D03 Cu3Sn: calculated and measured properties

Lattice constant a: calculated: DFT (PBEsol) 6.059 Å; DFT (r2SCAN) 6.087 Å | lab: 6.117 Å (D0_3)